rhombohedral GeP2Se6 (R3)
functional: TASK
computed difference between the minimum direct gap and the fundamental gap with the TASK functional: 0.16 eV

SiAsSe (P-1)
functional: TASK
computed difference between the minimum direct gap and the fundamental gap with the TASK functional: 0.47 eV

monoclinic SrMg3GeN4 (Cm)
functional: TASK
computed difference between the minimum direct gap and the fundamental gap with the TASK functional: 0.03 eV

Mg3ZnO4 (Cm)
functional: TASK
computed difference between the minimum direct gap and the fundamental gap with the TASK functional: 0.00 eV

Zn3MoN4 (Pmn21)
functional: TASK
computed difference between the minimum direct gap and the fundamental gap with the TASK functional: 0.31 eV

tetragonal HfGe2O6 (P42/mnm)
functional: TASK
computed difference between the minimum direct gap and the fundamental gap with the TASK functional: 0.00 eV

orthorhombic Sr3As4 (Fdd2)
functional: TASK
computed difference between the minimum direct gap and the fundamental gap with the TASK functional: 0.21 eV

rhombohedral ScAlCO (R-3m)
functional: TASK
computed difference between the minimum direct gap and the fundamental gap with the TASK functional: 0.78 eV

tetragonal Al2GeS (I-42d)
functional: TASK
computed difference between the minimum direct gap and the fundamental gap with the TASK functional: 0.36 eV

Rb2TaF7 (Pmmn)
functional: TASK
computed difference between the minimum direct gap and the fundamental gap with the TASK functional: 0.00 eV

monoclinic Sb3O4F (P2/c)
functional: TASK
computed difference between the minimum direct gap and the fundamental gap with the TASK functional: 0.23 eV

tetragonal MgBeTe2 (I-42d)
functional: TASK
computed difference between the minimum direct gap and the fundamental gap with the TASK functional: 0.00 eV

orthorhombic Ga2AlN3 (Cmc21)
functional: TASK
computed difference between the minimum direct gap and the fundamental gap with the TASK functional: 0.00 eV

tetragonal MgGa2SnN4 (I-42m)
functional: TASK
computed difference between the minimum direct gap and the fundamental gap with the TASK functional: 0.00 eV

trigonal potassium tellurite (P-3)
functional: TASK
computed difference between the minimum direct gap and the fundamental gap with the TASK functional: 0.20 eV

monoclinic AgZnGaS3 (Cm)
functional: TASK
computed difference between the minimum direct gap and the fundamental gap with the TASK functional: 0.06 eV